monoclinic Ti6NbMn2 (C2/m, #12)
functional: r2SCAN
⟨ε2^inter⟩ (800–2500 nm): 41

Au2CuGa (Amm2)
functional: r2SCAN
electronic density of states at the Fermi level N(EF): 0.26 per eV per atom

triclinic C24H28N2 (P-1, #2)
functional: HSE06
calculated minimum direct band gap: 2.52 eV
calculated E_gap with SO coupling: 2.33 eV

hexagonal MnPtGe (P-6m2, #187)
functional: r2SCAN
manganese electric field gradient (Vzz): -0.01 ×10²¹ V/m²
germanium electric field gradient (Vzz): 11.8 ×10²¹ V/m²
asymmetry parameter of the electric field gradient at Ge: 0.00
size of the Ge NMR quadrupolar coupling CQ: 55.8 MHz
highest NQR transition frequency for Ge: 9.29 MHz